Computed values

According to PBEsol, with HSE06's band energies, ilmenite cadmium metastannate (carriers: holes) has a ρ_acoustic/ρ_total for holes, to the nearest 5% of 10 % and a m*_DOS,h (HSE06 bands) of 19.02 mₑ.
At the PBEsol, with HSE06's band energies level, BeCdSn₂P₄ [#82] shows a ρ_acoustic/ρ_total for holes, to the nearest 5% of 10 %, a hole transport relaxation time τ_h of 87 fs, a c-axis hole mobility (tetragonal, trigonal or hexagonal crystal) of 330 cm²/Vs, a full-matrix-element hole mobility along the axis where it is largest of 370 cm²/Vs, a magnitude of the Seebeck coefficient at a hole concentration of 10¹⁸ cm⁻³ in that model of 380 μV/K and a m*_DOS,h (HSE06 bands) of 0.47 mₑ.